Computed values

r²SCAN predicts that Ti on Si's site with added H near the interface of HfO2/SiO2 on Si0.75Ge0.25(001) strained to Si (3.2 Å into the Si0.75Ge0.25 from interface 1, the upper (001) face of Si0.75Ge0.25 against SiO2) (remark: one site in one model; not checked against measurements) has a binding energy (positive if bound) relative to interstitial H 6.6 Å into the Si₀.₇₅Ge₀.₂₅, Fermi level at mid-gap of Si₀.₇₅Ge₀.₂₅ of 1.44 eV and an Eb (positive = bound) vs. H_i at 6.6 Å depth in Si₀.₇₅Ge₀.₂₅, EF = E_CBM of Si₀.₇₅Ge₀.₂₅ of 1.30 eV.